- SrYPb4 (space group I-4m2): PET-OMat-S (machine-learned potential) (remark: without LO-TO splitting) highest zone-center phonon frequency 116 cm-1
- Cs2HgPo2 (space group C2/m), uniaxial strain ε = +1% along [001]: DFT-PBEsol (remark: doubtful) long-wavelength refractive index (mean over directions) 2.457
- yttrium indium oxide YInO3 (space group R3c): HSEsol transverse speed of sound in a polycrystal 3.207 km/s, elastic Debye temperature 452.7 K
- ordered NbAs0.125P0.875 (space group Cmm2): r2SCAN+rVV10 density of states within about 0.4 eV of the Fermi level 0.222 states/eV per atom